DFT results

Compound	Symmetry	Theory	Median ħω of optical transitions [eV]
Mg4N2HF	Imma	r2SCAN meta-GGA	7.292
ordered SrTe$_{1.5}$Se$_{1.5}$	Cm	HSE06+BSE	3.580